Within OFR2, the neutral F interstitial (F_i) in copper chromium oxide Cu6CrO8 (Fm-3m) (relative to the pure elements, supercell of 30 atoms) (remark: doubtful: it includes the strain energy of another functional's geometry) is found to have a formation enthalpy of -2.54 eV.